Calculated properties

Formula, Symmetry, System, Theory, Remark, CBM depth below vacuum [eV]
ordered Mg0.8Zn0.2O, -, "(100) film, parent-cubic {211} orientation, thickness of about 9 Å, with replacement of the outermost magnesium by tin", LAK, -, 4.3
As2Te3, "C2/m, #12", "sheet, 1L nanosheet", PBE+D3(BJ), -, 4.0
Al4N3P, "P3m1, #156", "(11-20)-oriented surface, 8.2 Å slab", DFT (PBEsol), -, 3.6
In2GaSb3, "P3m1, #156", "(11-20)-oriented surface, 6.8 Å slab", AM05, -, 4.2
SnGe5, "P3m1, #156", "(11-20)-oriented surface, 4.2 Å thick hydrogen-passivated film", DFT (PBE), -, 3.4
ordered Cd0.5Zn0.5O, "P3m1, #156", "(11-20)-oriented surface, 5.2 Å slab", PBE+D3(BJ), -, 4.7
orthorhombic SrHfO3, "Pnma, #62", "(100)-oriented surface, 5.8 Å slab", DFT (PBEsol), -, 1.7
Ga3As2Sb, "P3m1, #156", "(11-20)-oriented surface, 4.1 Å slab", HSEsol, -, 3.6
InSb3Te6, "Pm, #6", "sheet, 2-layer-thick film", DFT-LDA, doubtful, 4.7
rhombohedral BiAlO3, "R3c, #161", "(11-20)-oriented surface, 10.7 Å slab", PBE0, -, 2.9
CsCNO, "Pnma, #62", "(010)-oriented surface, 9.6 Å slab", HSE06@PBE, -, 0.9
6R-PbI2, -, "sheet, 1L nanosheet", PBE+D3(BJ), -, 3.7